compound & space group & case & functional & remark & result \\
\hline
CsMnNaO3 & #63 & - & DFT (r2SCAN) & - & magnetic moment 0.00 μB per atom \\
FeCl3 & - & sheet & PW91 & not the ground state & largest atomic spin magnetic moment 3.896 μB \\